Computed values

KBiP2S6 (P21) by DFT (r2SCAN) -> mass per unit volume 3.32 g/cm^3, decomposition energy (negative if stable) -28 meV atom⁻¹, atomisation energy per atom 3.39 eV atom⁻¹
Ag2O (Immm) by DFT-PBE -> mass per unit volume 8.41 g/cm^3, decomposition energy (negative if stable) 70 meV atom⁻¹, atomisation energy per atom 2.75 eV atom⁻¹, N(E_F) 0.26 per eV per atom [measured: Ag2O (Pn-3m): cohesive energy 2.92 eV per atom (heats of formation); Ag2O (cubic, Pn-3m): density 7.22 g/cm³ (298 K)]